Computed values

[r2SCAN+rVV10] C12H16AgClN4O6 (P-42_1c): electron mass (in the ab plane) = 6.6 m_e, electron mass (along c) = 26 m_e
[r2SCAN meta-GGA] GeNb3(PO4)6 (R3): electrons per atom (filled shells, Ge 4s) = 0.6, band centre from the valence band top (filled shells, Ge 4s) = -13.40 eV, electrons per atom (filled shells, Ge 4p) = 0.8, band centre from the valence band top (filled shells, Ge 4p) = -9.60 eV, electrons per atom (filled shells, Nb 4d) = 2.4, band centre from the valence band top (filled shells, Nb 4d) = -7.21 eV
[r2SCAN+U+rVV10] Cs2TlCu2Cl6 (C2/m): plasma frequency = 1.49 eV, rms Fermi velocity = 3.11 ×10⁵ m/s, resistivity times mean free path = 71.1 ×10⁻¹⁶ Ω m², lowest plasma frequency = 0.67 eV, highest plasma frequency = 2.03 eV, resistivity times mean free path along best axis = 37.9 ×10⁻¹⁶ Ω m²
[r2SCAN+rVV10] C32H20Co2N2O8 (C2/m): hole mass (along [101]) = 7.0 m_e
[r2SCAN meta-GGA] YGa3 (R-3m): volume = 19.1 Å³ per atom
[r2SCAN meta-GGA] LaRhPF (P4/nmm): wavelength (dip in reflectance) = 510 nm, reflectance (dip in reflectance) = 37 %
[r2SCAN+rVV10] CsCuZnSe2 (Cmme): field gradient Vzz (Se) = 4.83 ×10²¹ V/m², field gradient's asymmetry (Se) = 0.38
[r2SCAN+rVV10 shifted to the HSE06 gap] RbPbAs (P63mc): refractive index at long wavelengths = 3.27, electronic permittivity = 10.7, refractive index at 589 nm = 3.79, birefringence at long wavelengths = 0.466, birefringence at 589 nm = 1.191, onset of direct absorption at 1 per μm = 0.86 eV